DFT results

- Ag6BiSbSe6 (R3, rhombohedral): LAK (remark: doubtful: it includes the strain energy of another functional's geometry) enthalpy of mixing ΔH_mix from the R3c end members Ag3SbSe3 and Ag3BiSe3 3.867 meV per atom